Calculations on one HF molecule in hydrogenated amorphous silicon carbonitride (SiCN:H) with 39% H (modelled as Si36N22C28H54) (at one cell's bottleneck, centred 2.38 Å from the nearest atom of the undisturbed glass, closest contact H to H 1.96 Å) with rev-vdW-DF2 on r2SCAN+rVV10 geometries (remark: not checked against measurements; the glass is a bond-switching model; for the intact gas, which may also react with the glass; the barrier is only a lower bound for its path; the top is approximate, as no saddle converged) yield a barrier to permeation (highest point of the easiest path through the glass, relative to the free gas) of -0.22 eV and a barrier to diffusion (highest point of the easiest path through the glass, relative to the lowest site) of 0.51 eV.

Calculations on a Si atom (in F3Si; bonded to 3 F, and to Mo of the surface) of reacted SiF4 (split into F3Si (on Mo) and F (on Mo)) on Mo(110) (clean surface) (at a coverage of 0.89/nm²) with PBEsol ΔSCF on r2SCAN+rVV10 geometries (remark: not checked against measurements; other products may be lower) yield a core-level Si 2p3/2 binding-energy shift (relative to Si bonded to 4 F in gaseous SiF4, after adding the adsorbate-free surface's work function) of -5.13 eV.

Calculations on the recoil ejection of Cl from the surface of initially bare monoclinic HfO2(-111), then modified (O replaced by 2 Cl: 0.8 per nm²) (single recoil event of 6.731 eV, Cl knocked outward at 0° to the surface normal, starting 0.20 Å below the highest atom, 2 Cl-Hf bonds to the substrate, 1.31 nm² supercell at 0 K) with r2SCAN molecular dynamics (remark: the fragment may still share charge with the slab where its flight was stopped) yield a kinetic energy of the Cl along the normal (at 8.86 fs) of 6.07 eV, a kinetic energy of the Cl along the normal (at 18.65 fs) of 4.94 eV, a kinetic energy of the Cl along the normal (at 27.64 fs) of 4.09 eV, a kinetic energy of the Cl along the normal (at 39.58 fs) of 3.29 eV, a kinetic energy of the Cl along the normal (at 52.81 fs) of 2.69 eV and a kinetic energy of the Cl along the normal (at 64.81 fs) of 2.32 eV.

Calculations on a surface O atom (bonded to H, and to C of the adsorbate; 1.6 Å above the adsorbate-free surface's top heavy atom) beside reacted CO2 (turned into CHO3 (with OH from the slab, on Al)) on a-Al2O3 functionalized with OH at 7.2 groups/nm² (at a coverage of 0.90/nm²) with r2SCAN+rVV10 (remark: one small patch, and a learned potential made the glass; the surface is metastable, as it has a lower form; other products may be lower) yield a bond length O-H of 0.97 Å and a bond length O-C (to the adsorbate) of 1.34 Å.

With rev-vdW-DF2//r2SCAN+rVV10, we obtain for MoO2Cl2 adsorbed on a full inhibitor layer of aniline (bound by aniline + OH* → C6H6N* + H2O; 2.7 per nm²), less one molecule per cell, on native oxide of molybdenum, modeled as amorphous MoO3 with 4.1 OH per nm² (slab cell with a surface area of 1.46 nm²) (remark: not checked against measurements; a structure isn't fully relaxed; one patch of a glass that a learned potential made) a molecular adsorption energy (negative if bound) of -0.87 eV.

With DD-r2SCAN, we obtain for a zinc divacancy (V_Zn–V_Zn) in InGaZnO4 (IGZO) in P2/m (cation-ordered structure, lowest-energy configuration for each charge state) (remark: the supercell may bias an open shell's anisotropy; not checked against measurements) a slope of the formation energy with tensile biaxial strain in the (001) plane (charge -1, Fermi level at the valence band top) of -198 meV/% and a slope of the formation energy with tensile strain under uniaxial stress along [100] (charge -1, Fermi level at the valence band top) of -57 meV/%.

Calculations on a Bi atom occupying a Ga lattice site in wurtzite gallium nitride in P63mc with DD-RSH-CAM yield a zero phonon line (hole capture at charge +1) of 1.82 eV, a relaxation energy (hole capture at charge +1) of 0.64 eV, a mean phonon energy (hole capture at charge +1) of 72 meV, a lower bound on the Huang Rhys factor (hole capture at charge +1) of 8.9, a classical barrier to nonradiative capture (hole capture at charge +1) of 0.54 eV and an emission peak if radiative (hole capture at charge +1) of 1.18 eV.

Calculations on gaseous Ru(CO)4(N2) (name: tetracarbonyl(dinitrogen)ruthenium) with ωB97X-D3(BJ) yield a shortest Ru-C distance (center to ligand) of 1.881 Å, a longest Ru-C distance (center to ligand) of 1.953 Å, a Ru-N distance (center to ligand) of 2.073 Å, a smallest C-Ru-C angle of 90 degrees, a largest C-Ru-C angle of 120 degrees and a smallest C-Ru-N angle of 90 degrees.